Q: What does HSE06@PBE give for a sheet of Ga2SeS in R3m (1 layer) (remark: doubtful)?
A: The valence band maximum below the vacuum level is 6.37 eV.

Q: What does WC give for the (010) surface of Ca5LaN4 in C2/m (3.6 Å film)?
A: The work function Φ is 0.72 eV.

Q: What does PBEsol+DMFT give for the (100) surface plane of CaCu₂O₃ in Pmmn (4.1 Å slab)?
A: The maximum dynamically screened moment of a d shell in the paramagnetic state is 0.835 μ_B and the largest instantaneous d-electron local moment is 0.938 μ_B.

Q: What does r2SCAN meta-GGA give for the (110) surface plane of IO₃Rb in Pmn2₁ (10.9 Å slab)?
A: The electron affinity is 2.35 eV.

Q: What does MVS give for the (010) surface plane of ordered Hf₀.₅Zr₀.₃₇₅Ti₀.₁₂₅ in Pmn2₁ (12.6 Å slab)?
A: The work function Φ is 3.13 eV.

Q: What does r2SCAN meta-GGA give for germanium incorporated on the aluminum sublattice in AlGa₃NP₃ in Pmm2 (1-in-4 replacement)?
A: The substitution energy E_sub is 2.05 eV.

Task: estimate the r2SCAN meta-GGA result for the (11-20) surface of Nb4ZnSnC2 in P-6m2 (6.3 Å film).
Answer: N(E) within ~0.2 eV of EF 0.677 states/eV per atom

Task: estimate the r2SCAN meta-GGA result for a neutral tungsten antisite on the niobium site (site 4 of 6) in Nb₁₄RhW in Cmmm (32-atom simulation cell, with respect to the elemental phases).
Answer: formation energy E_f 0.26 eV

Q: What does DFT (PBEsol) give for Fe₆Ge₂P in P6̄2m (remark: without LO-TO splitting)?
A: The highest phonon wavenumber at q = 0 (without LO–TO splitting) is 456 cm⁻¹.

Q: What does MS0 give for cobalt incorporated on the tin sublattice in cubic BaO₃Sn in Pm3̄m (1-in-8 replacement) (remark: doubtful: it includes the strain energy of another functional's geometry)?
A: The substitution energy E_sub is 3.42 eV.

Q: What does HSE12s give for a slab model of the (111) surface of CLa₆Sb₂ (film thickness ~12 Å, plane indexed on the ordered lattice)?
A: The work function Φ is 2.91 eV.

Task: estimate the r2SCAN meta-GGA result for the (101) surface plane of FePtTa₄ in P4/mcc (5.9 Å slab).
Answer: E_surf 2.80 J m⁻²